LiMg5 intermetallic in P-62m by r²SCAN (remark: doubtful: it includes the strain energy of another functional's geometry) => ΔEf -0.02 eV per atom
hexagonal antiperovskite Ba3NBi by PBE => ΔEf -0.83 eV per atom
TiVSiGe in Pmm2 by LDA => ΔEf -0.37 eV per atom
akimotoite (MgSiO3) in R-3 by r²SCAN (remark: doubtful: it includes the strain energy of another functional's geometry) => ΔEf -3.00 eV per atom; vs measured: formation enthalpy -1486.6 kJ/mol, or -3.0815 eV/atom (ilmenite, 298 K)
PtAuSnGe7 (platinum gold tin germanide) in P1 by PET-OMat-S (machine-learned potential) => ΔEf -0.01 eV per atom
Sn2VS3Se3 in Cm, free-standing 2D crystal, 1-layer by LDA (remark: doubtful: it includes the strain energy of another functional's geometry) => ΔEf -0.44 eV per atom
Pd2Pt2Al3Ge (palladium platinum aluminum germanide) in P1 by r²SCAN (remark: doubtful: it includes the strain energy of another functional's geometry) => ΔEf -0.85 eV per atom
WTaS3Se in C2/m, free-standing 2D crystal, 1-layer by MACE-MPA-0 (machine-learned potential) (remark: doubtful: it includes the strain energy of another functional's geometry) => ΔEf -0.88 eV per atom
Ga3AsP2 in Cc by PBEsol => ΔEf -0.38 eV per atom
WMo2Si6 (tungsten molybdenum silicide) in C222 by PW91 (remark: doubtful: it includes the strain energy of another functional's geometry) => ΔEf -0.35 eV per atom
A15 AlMo3 by PET-OMat-S (machine-learned potential) => ΔEf -0.21 eV per atom
IrCo3Si4 (iridium cobalt silicide) in R3 by r²SCAN+rVV10 => ΔEf -0.51 eV per atom
CaGaAl2As in P3m1 by PBE => ΔEf -0.38 eV per atom
Y3InAlN5 (yttrium indium aluminum nitride) in Imm2 by PBEsol => ΔEf -1.21 eV per atom
In2Al2AsSb3 in Cmm2 by PBEsol => ΔEf -0.12 eV per atom
CuP2 (copper phosphide) in P2_1/c by PBE+D3(BJ) (remark: doubtful: it includes the strain energy of another functional's geometry) => ΔEf -0.12 eV per atom; vs measured: formation enthalpy -121 kJ/mol (298 K)
Mo2SSe3 in P2/m, sheet, 1 layer by PET-MAD-S 1.6+D3(BJ) (machine-learned potential) => ΔEf -0.75 eV per atom
Zn2Hg2Se2TeS in R3m by LDA (remark: doubtful: it includes the strain energy of another functional's geometry) => ΔEf -0.34 eV per atom
PdTe2 (palladium telluride) in Pa-3 by LDA => ΔEf -0.34 eV per atom; vs measured: PdTe2 (P-3m1): formation enthalpy -75.75 kJ/mol (298.15 K, solution calorimetry)
La6YLuO12 (lanthanum yttrium lutetium oxide) in R-3 by MACE-MPA-0 (machine-learned potential) => ΔEf -3.65 eV per atom
Ir4Mo2NbTaSi4 in Pm by SevenNet-l3i5 (machine-learned potential) => ΔEf -0.72 eV per atom
Ta2NbWO8 (tantalum niobium tungsten oxide) in P-1 by r²SCAN => ΔEf -2.59 eV per atom
C54 TiSi2 in Fddd by r²SCAN => ΔEf -0.53 eV per atom; vs measured: formation enthalpy -42.9 kcal/mol (orthorhombic)
Bi5SbTe9 in Cm by PBE+D3(BJ) => ΔEf -0.21 eV per atom